Calculated properties

When AsTe in Cmcm is calculated with optB88-vdW, the density of states within about 0.2 eV of the Fermi level is 0.468 states/eV per atom. We ran r2SCAN meta-GGA on BaAgZn₂ in R-3m and found that its density of states within about 0.2 eV of the Fermi level is 0.628 states/eV per atom and its mean Fermi velocity is 5.334 10⁵ m/s.